Calculated properties

Ir(111), with a quarter layer of O in fcc hollows (2×2), band of the bend of CH bonded to two C and Ru (mixed with the bend of CH bonded to two C and Ir; the 3rd highest in wavenumber of 6 such; 3 modes per cell) at the reacting site after the step RuCp2 → Ru(C5H5)* + C5H5*, 1.0 nm² cell | rev-vdW-DF2 (remark: such values missed their lab check in r2SCAN+rVV10; the product may have lower forms) | intensity-weighted average harmonic wavenumber: 1035 1/cm
Si(100)-(2×1), with one H on each dimer atom, band of the bend of CH bonded to two C and Si (mixed with the bend of CH bonded to two C; C-C stretch of CH bonded to two C; the 3rd highest in wavenumber of 3 such; one mode per cell) at the reacting site after the step Si-H* + CoCp2 → Si-C5H5* + CoH(C5H5), 1.2 nm² cell | r²SCAN+rVV10 (remark: the product may have lower forms) | harmonic frequency: 957 1/cm
clean Rh(111), band of the Rh-O stretch of O bonded to C and Rh (one mode per cell) at the reacting site after the step CoCp(CO)2 → Co(C5H5)(CO)* + CO*, computational cell 1.0 nm² in area | rev-vdW-DF2 (remark: such values missed their lab check in r2SCAN+rVV10; the product may have lower forms) | harmonic frequency: 288 1/cm
OH-terminated α-cristobalite SiO₂(101) with 4.9 single Si-OH groups per nm², band of the torsion of OH bonded to Si (one mode per cell) at the reacting site before the step Hf-O-H* + SiCl4 → Hf-O-SiCl3* + HCl (earlier: HfCl4 binds at O-H and loses Cl as HCl, then H2O replaces the grafted group's Cl with OH, releasing HCl (three times)), computational cell 1.6 nm² in area | PBEsol (remark: such values missed their lab check in r2SCAN+rVV10) | harmonic frequency: 870 1/cm
amorphous InGaZnO4 with 6.9 OH per nm², band of the rock of CH3 bonded to Al (2 modes per cell) at the reacting site after the step O-H* + O-AlMe2* → (O)2AlMe* + CH4 (earlier: AlMe3 monomer binds at O-H and loses Me as CH4), 1.2 nm² cell | rev-vdW-DF2 (remark: such values missed their lab check in r2SCAN+rVV10; one small patch, and a learned potential made the glass; the product may have lower forms) | intensity-weighted average harmonic wavenumber: 678 1/cm
3C-silicon carbide, B_C–B_Si complex, 3C polytype, charge 0, C3v symmetry, local vibrational mode: the only one, mostly of atoms other than the defect's B and B, 2-fold degenerate, in a phonon gap | PBEsol at r²SCAN's lattice (remark: its lab check passed, but had no case like this) | harmonic vibrational frequency: 661 1/cm
clean Mo(110), band of the C-C stretch of CH bonded to two C and Mo (mixed with the bend of CH bonded to two C and Mo; the highest in wavenumber of 3 such; one mode per cell) at the reacting site after the step C5H5* → C5H4* + H* (earlier: Cp is adsorbed alone), computational cell 1.1 nm² in area | rev-vdW-DF2 (remark: such values missed their lab check in r2SCAN+rVV10; the product may have lower forms) | harmonic frequency: 1325 1/cm
β-Si₃N₄(0001) with 6.0 NH₂/nm² and 6.0 NH/nm², band of the C-H stretch of CH bonded to two C (5 modes per cell) at the reacting site after the step N-H* + SiPh(OMe)3 → N-SiPh(OMe)2* + MeOH, computational cell 1.5 nm² in area | rev-vdW-DF2 (remark: such values missed their lab check in r2SCAN+rVV10; the product may have lower forms) | intensity-weighted average harmonic wavenumber: 3080 1/cm
hydroxyl-terminated monoclinic HfO₂(1̄11) with 2.3 terminal and 2.3 bridged OH per nm², gain peak (mostly the O-H stretch of OH bonded to Hf and Mo) in the infrared difference spectrum (after less before, reacting groups only, field normal to the surface, 20 cm-1 line width) of the step O-MoF5* + H2O → O-MoF4(OH)* + HF (earlier: MoF6 binds at O-H and loses F as HF), computational cell 1.3 nm² in area | r²SCAN+rVV10 (remark: such values missed their lab check in r2SCAN+rVV10; other bonds also changed, which the equation doesn't show; the product may have lower forms) | harmonic frequency: 3766 1/cm
adsorbate-free GaN(101̄0), band of the antisymmetric Ga-N stretch of N bonded to three Ga and Hf (mixed with the symmetric Hf-N stretch of N bonded to three Ga and Hf; the highest in wavenumber of 3 such; one mode per cell) at the reacting site after the step HfCl4 → HfCl3* + Cl*, computational cell 1.0 nm² in area | r²SCAN+rVV10 (remark: the product may have lower forms) | harmonic frequency: 711 1/cm
Ru(0001) with hcp-site O at one-quarter-monolayer coverage in a (2×2) arrangement, band of the bend of CH bonded to two C and Ru (mixed with the skeletal bend at CH bonded to two C and Ru; the 7th highest in wavenumber of 7 such; 10 modes per cell) at the reacting site after the step RuCp2 → Ru(C5H5)* + C5H5*, computational cell 1.0 nm² in area | rev-vdW-DF2 (remark: such values missed their lab check in r2SCAN+rVV10; another conformer than in r2SCAN+rVV10; the product may have lower forms) | intensity-weighted average harmonic wavenumber: 777 1/cm
hydroxylated α-Al2O3(0001), with 15.3 bridging OH per nm², band of the antisymmetric deformation of CH3 bonded to Si (6 modes per cell) at the reacting site before the step O-SiMe3* + AlMe3 → O-AlMe2* + SiMe4 (earlier: SiMe3(NMe2) binds at O-H and loses NMe2 as HNMe2), 1.4 nm² cell | PBEsol (remark: such values missed their lab check in r2SCAN+rVV10) | intensity-weighted average harmonic wavenumber: 1418 1/cm
hexagonal La2O3 (P-3m1), interstitial O, charge 0, at a 6-fold site of O, Ci but nearly C2h symmetry, local vibrational mode: the only one, mainly a stretch of O-O | r2SCAN (remark: its lab check passed, but had no case like this) | harmonic vibrational frequency: 939 1/cm | ¹⁸O-labelled mode wavenumber in the harmonic approximation (label replacing the ¹⁶O of the defect): 913 1/cm | harmonic wavenumber after ¹⁶O → ¹⁸O isotope substitution at an O site 1.45 Å from the defect O atom: 913 1/cm
gallium(III) arsenide, O_As–O_As complex, charge +2, C2v symmetry, local vibrational mode: the 3rd highest of 6, shared by the defect's O and O | r2SCAN | harmonic vibrational frequency: 403 1/cm | vibrational wavenumber in the harmonic approximation using a cell with 64 sites and a single k point: 406 1/cm | harmonic mode frequency ω (¹⁸O/¹⁸O defect instead of ¹⁶O/¹⁶O): 382 1/cm